O-vacancy defect with H and F added, near the a-Al2O3/a-InGaZnO4 heterointerface, z = 5.1 Å into amorphous Al2O3, with z = 0 at interface 1
functional: r2SCAN
remark: one site in one model; a nearby site is lower; a lower state of another sort isn't counted; a lower structure may be missing; not checked against measurements
passivation energy E_pass with H2 and F2 molecules as atom reservoirs, negative for exothermic, at mid-gap EF of amorphous InGaZnO4: -6.01 eV
HF-based passivation reaction energy (negative if exothermic), Fermi energy at mid-gap of amorphous InGaZnO4: -3.19 eV

single Ta atom adsorbed on clean GaN(10-10)
functional: PBEsol
remark: the same calculation in r2SCAN+rVV10 missed its lab check on barriers; the adatom is metastable, as it's lower once it enters or rearranges the surface; it may sink or react before it hops; assumes that the spin changes freely along the path
lowest hopping diffusion barrier: 2.027 eV
surface migration energy by the hopping mechanism, second easiest direction: 4.546 eV

Al1 Ti1 [P4/mmm], interstitial argon atom, lowest-energy configuration, first shell of Ar: 1 Al + 4 Ti, host Al no longer on lattice sites, Ar chemical potential from Ar gas
functional: r2SCAN+rVV10 on rescaled r2SCAN geometries
remark: not checked against measurements; run without spin, though r2SCAN would give the crystal moments
E_sol (no ZPE): 8.36 eV
E_sol incl. r2SCAN ZPE: 8.41 eV

NH2NH adsorbed on Ir(111) with a precoverage of 7.8 CO nm⁻², supercell area of 1.03 nm²
functional: RPBE//rev-vdW-DF2
remark: the same calculation in rev-vdW-DF2 missed its lab check on clean surfaces; the layer rearranges into a higher form than its reference, and a lower one may exist
formation energy ΔEf with respect to gaseous NH3 and H2: 2.18 eV
change in adsorption energy relative to the clean surface (positive = weaker binding): 0.76 eV